{"formula": "Bi3SbTa4Se16", "case": "2D sheet", "xc": "PET-MAD-S 1.6 (machine-learned potential)", "ΔE_mix vs. isostructural 2D SbTaSe4 and 2D BiTaSe4 [meV atom⁻¹]": 0.666}
{"formula": "BiSbTa2Se8", "case": "2D sheet", "xc": "HSEsol", "remark": "doubtful: it includes the strain energy of another functional's geometry", "ΔE_mix vs. isostructural 2D SbTaSe4 and 2D BiTaSe4 [meV atom⁻¹]": 0.882}